First-principles data

| crystal | case | theory | remark | result |
|---|---|---|---|---|
| interstitial O in an Mo(110)-electroded amorphous Al2O3 stack with an areal O excess of 6.2 nm⁻² | interface 1, 1.4 Å from the electrode's surface plane, 8.9×10¹³ /cm² | HSE | one site in one model; the defect moves or rebonds away from this site | Bader electrons gained by the electrode from the defect -1.02; Bader charge of the O atom -1.38 e |
| reaction WCl5(g) + 2 SiCl4(g) + 13/2 H2(g) → WSi2(s) + 13 HCl(g) | - | RPBE//rev-vdW-DF2 | this method missed its lab check, putting depositions too far uphill | electronic reaction energy ΔEr 5.11 eV; Gibbs free energy change at 200 °C for gaseous reactants and products each at 1 bar 2.56 eV; Gibbs free energy change at 300 °C for gaseous reactants and products each at 1 bar 2.03 eV; Gibbs free energy change at 400 °C for gaseous reactants and products each at 1 bar 1.50 eV |